[DFT-LDA] SnSi5 (I-4m2): E_f = 0.09 eV per atom